First-principles data

Bi<sub>2</sub>Pb<sub>2</sub>S<sub>5</sub> (#156), ordered, space group P3m1, 36% unlike pairs by r2SCAN+rVV10 (remark: doubtful: it includes the strain energy of another functional's geometry) -> energy relative to the P-3m1 ordering with 29% unlike pairs 23.67 meV atom⁻¹